Crystal; Case; Theory; Remark; Result
a-InGaZnO₄ obtained at a quenching rate of 270 K ps⁻¹; "O atom (neighbours Ga at 1.83 Å (which has 4 O), Zn at 1.93 Å (4 O), In at 2.14 Å (4 O); 2.96 Å from the defect) at an O vacancy holding one H (charge 0; as H on metal; the missing O was bonded to 2 In and 2 Zn; nearest metals Zn at 1.7 Å, Zn at 1.8 Å, Ga at 2.7 Å, In at 2.7 Å and Ga at 3.3 Å)"; HSE06 on r²SCAN geometries; "a learned potential made the glass; it may ionize in a larger cell; this form is never the stable one in HSE06"; "s-channel spin population in the atom's projector augmented-wave sphere 0.015 electrons; p component of the local spin magnetization in the PAW sphere 0.094 electrons"
amorphous In-Ga-Zn-O (In:Ga:Zn = 1:1:2); "Zn atom (neighbours O at 1.87, 1.91 and 1.96 Å; nearest metal Ga at 3.02 Å; 2.51 Å from the defect) at an O vacancy with one H 2.2 Å away (charge 0; as H on metal; the missing O was bonded to 2 Ga and 1 Zn; the metals nearest to the vacant site are Ga at 1.9 Å, Zn at 2.5 Å, Ga at 2.7 Å, Zn at 3.1 Å and Zn at 3.2 Å)"; r²SCAN; "a learned potential made the glass; this form is never the stable one in HSE06"; "s-channel spin population in the atom's projector augmented-wave sphere 0.005 electrons; p component of the local spin magnetization in the PAW sphere 0.009 electrons; local d spin magnetization in the PAW sphere 0.008 electrons"